Within PBEsol, Pt5IrGe2Si (space group Amm2) is found to have a density of electronic states g(E) within roughly 0.2 eV on either side of the Fermi level of 0.302 states/eV per atom, a G_Hill of 43.52 GPa, a Young's modulus (Voigt–Reuss–Hill average) of 122.1 GPa, an isotropic Poisson ratio (VRH) of 0.403, a polycrystalline P-wave velocity of 4.030 km s⁻¹ and a transverse acoustic velocity v_T in polycrystalline form of 1.625 km s⁻¹.
Within r2SCAN, Au2Pd2In (space group C2/m) is found to have a density of electronic states g(E) within roughly 0.2 eV on either side of the Fermi level of 0.345 states/eV per atom and a direction-averaged ρλ of 9.450 10⁻¹⁶ Ω m².